Task: estimate the r²SCAN result for a Hf-on-Ga substitution next to a Ge-on-Ga substitution in β-gallium oxide (remark: at or just beyond a band edge in HSE06).
Answer: transition level above valence band (+2/0) 3.32 eV

Task: estimate the r2SCAN+rVV10 result for a TiSrBaSe4(0 1 0) slab in P2_1/m, #11 (top layer Se, then BaSrTiSe2).
Answer: outer atoms move out from slab middle (Se) -0.11 Å

Task: estimate the r²SCAN result for a ZrBa4O6(10-11) slab in R-3c, #167 (top layer O, then 2 Ba and, on the other side, top layer Ba, then O).
Answer: mean surface energy 0.81 J/m² and mean tensile surface stress averaged over directions 0.6 N/m

Task: estimate the r²SCAN result for the (100) surface of SrCaYBiO6 in P-1 (ending in O over O and O, from the bulk band edges).
Answer: electron affinity 3.4 eV

Task: estimate the DD-RSH-CAM result for the Se vacancy in Mg6SeS5 in C2/m, #12.
Answer: transition level above valence band (+2/+1) 2.57 eV, transition level below conduction band (+2/+1) 1.57 eV, transition level above valence band (+1/0) 2.88 eV and transition level below conduction band (+1/0) 1.26 eV

Q: What does r2SCAN+rVV10 with HSE06 band edges give for a Ho-on-Hf substitution in hafnium tetraiodide in C2/c, #15 (remark: further charges may be stable)?
A: The emission width at 300 K (electron capture at charge 0) is 0.49 eV.

Q: What does r²SCAN give for a dilute Au dopant in Al3Zr3C5 in P6_3/mmc, #194 (remark: it replaces C; with a chemical potential of -0.48 eV for the replaced atom)?
A: The heat of solution from its element is 2.79 eV.

Q: What does RPA+ on r2SCAN's orbitals give for O vacancy (V_{O}) diffusion in titanium dioxide (rutile, q = +2) (remark: not checked against measurements)?
A: The migration barrier (one hop, over the shortest distance, 2.54 Å) is 0.84 eV.